Calculated properties

[r2SCAN] LiNbO3-type MgTiO3 in R3c: harmonic mean of the directional hole effective masses = 1.927 m_e, median optical excitation energy = 6.979 eV
[HSE06] calcium magnesium tungsten oxide CaMgW2O8 in I-4 (remark: doubtful): harmonic mean of the directional hole effective masses = 1.936 m_e
[TASK] GaAl4PSb4 in Imm2: harmonic mean of the directional hole effective masses = 0.306 m_e
[mBEEF] Ba2AsH in P4/nmm: harmonic mean of the directional hole effective masses = 0.509 m_e
[TM] tantalum vanadium oxide Ta2VO6 in C2/m (remark: doubtful): harmonic mean of the directional hole effective masses = 6.427 m_e
[rSCAN] Sc2Zr2O7 in C2/m (remark: doubtful): harmonic mean of the directional hole effective masses = 2.638 m_e
[r2SCAN] Ag2SiSTe2 in Cmc21: harmonic mean of the directional hole effective masses = 0.686 m_e, median optical excitation energy = 3.994 eV
[LDA] cesium magnesium bromide Cs2MgBr4 in I4/mmm: harmonic mean of the directional hole effective masses = 1.061 m_e, shear modulus (VRH average) = 8.24 GPa, E_VRH = 22.04 GPa, elastic stiffness coefficient c11 = 42.24 GPa, elastic stiffness coefficient c12 = 11.43 GPa
[r2SCAN] Sr6TiMnSn2O14 in Amm2: harmonic mean of the directional hole effective masses = 1.490 m_e, largest local spin magnetic moment μ_spin = 2.603 Bohr magnetons
[vdW-DF-cx] magnesium tungsten oxide MgWO4 in C2/c, 2D form, number of layers: 2: harmonic mean of the directional hole effective masses = 1.010 m_e
[r2SCAN] LaScO2S in Cmcm: harmonic mean of the directional hole effective masses = 0.712 m_e
[r2SCAN+D3(BJ)] gallium aluminum selenide GaAlSe3 in Cmc21: harmonic mean of the directional hole effective masses = 0.635 m_e
[rVV10] tungsten telluride WTe2 in P-6m2, 2D form, number of layers: 1: harmonic mean of the directional hole effective masses = 0.422 m_e
[LDA] Al2TeSe4 in I4/m: harmonic mean of the directional hole effective masses = 0.917 m_e
[r2SCAN] Cd2TeSe in P-4m2: harmonic mean of the directional hole effective masses = 0.212 m_e, maximum zone-centre vibrational frequency of the computational cell = 169.8 cm-1, energy relative to the composition-weighted average of CdSe and CdTe in their F-43m forms = 14.74 meV atom⁻¹
[r2SCAN+rVV10] rubidium cobalt nickel sulfide Rb2Co2NiS4 in Fmmm (remark: doubtful): harmonic mean of the directional hole effective masses = 3.067 m_e